First-principles data

According to r2SCAN+rVV10, beta-ReCl4 (P2/c) has a shear modulus of 12.2 GPa, a Young's modulus of 29.7 GPa, a Poisson ratio of 0.22, a density of 4.59 g/cm³, a hydrostatic bulk modulus of 15.5 GPa and a universal anisotropy index of 1.1.
According to DFT-r2SCAN, GdAgSi (P-62m, No. 189) has a shear modulus of 54.8 GPa, a Young's modulus of 137 GPa, a Poisson ratio of 0.25, a density of 7.95 g/cm³, a hydrostatic bulk modulus of 90.3 GPa and a universal anisotropy index of 0.19.
According to DFT-r2SCAN, YSc5Pd6 (Cmmm, No. 65) has a shear modulus of 35.9 GPa, a Young's modulus of 97.6 GPa, a Poisson ratio of 0.36, a density of 7.13 g/cm³, a hydrostatic bulk modulus of 115 GPa and a universal anisotropy index of 0.04.
According to DFT-r2SCAN, Sr4Pt2Cu (R-3m, No. 166) has a shear modulus of 17.0 GPa, a Young's modulus of 44.6 GPa, a Poisson ratio of 0.31, a density of 6.70 g/cm³, a hydrostatic bulk modulus of 40.2 GPa and a universal anisotropy index of 0.61.